- Sc5Pd4Si6 in No. 71, Ag-on-Pd substitution (AgPd), 12.5% Ag: hybrid DFT (HSE06) (remark: doubtful: the average over energy may be far from the value at the Fermi level itself, and can even change the other way) density of states within about 0.4 eV of the Fermi energy 0.218 states/eV per atom
- Y3Zn2Ga in P4/mmm, (110) surface, 9.9 Å film: DFT-PBEsol density of states within about 0.2 eV of the Fermi energy 1.032 states/eV per atom